crystal & symmetry & theory & remark & highest-frequency Γ mode without LO–TO splitting [cm-1] \\
\hline
NaGdO2 & I41/amd & r²SCAN & without LO-TO splitting & 405 \\
Th$_{2}$S$_{5}$ & Pbcn, No. 60 & r²SCAN & without LO-TO splitting & 403 \\
alluaudite-type NaMnFe$_{2}$(PO$_{4}$)$_{3}$ & - & r²SCAN+U & without LO-TO splitting & 1147 \\
ZrSeS & P3m1 & r²SCAN+rVV10 & without LO-TO splitting & 312 \\
NaLiPb$_{2}$Br$_{6}$ & R3, No. 146 & r²SCAN+rVV10 & without LO-TO splitting & 212 \\
AuSn & Pnma, No. 62 & r²SCAN & without LO-TO splitting & 142 \\
Y$_{2}$Mo$_{2}$O$_{7}$ & I4$_{1}$/a, No. 88 & r²SCAN+U & without LO-TO splitting & 741 \\
ThB2O5 & C2/c & r²SCAN & without LO-TO splitting & 1452 \\